VSi₂N₄ (space group P6₃/mmc), double counting: fixed, bands: pbesol, kelvin: 600 / PBEsol+DMFT at 600 K with a fixed double counting / proportion of states on the magnetic ions at the poorer edge of the DMFT band gap, defined as 0 if the gap is absent or set by a broad band 0.00 %
Zn₂TiMoN₄ (space group P3m1) / r²SCAN / net magnetic moment μ 0.00 Bohr magnetons per atom
FeSc₂TaS₆ (space group Imma) / r2SCAN+rVV10 / mass density 4.23 g/cm³ / E_compound − E_competing phases 73 meV per atom / cohesive energy of the solid 5.54 eV/atom / total DOS at the Fermi energy 0.09 per eV per atom
Cu₅RuO₄ (space group C2/m) / r²SCAN / ΔEf -0.62 eV/atom
ZnAl₃O₅ (space group P6₃22) / r²SCAN / mean atomic volume 10.4 A^3/atom
V₃NiSb₅ (space group C2/m) / r2SCAN+rVV10 / highest magnetic moment on any atom 2.00 Bohr magnetons / magnetization 0.00 T / absolute spin polarisation at the Fermi level 0.00 %
indium vanadate (InVO₄) (space group I4₁/a), (0 0 1) facet / r²SCAN / VBM depth below vacuum 8.13 eV
Sc2Si (space group I4/mmm) / r²SCAN / ΔEf -0.65 eV/atom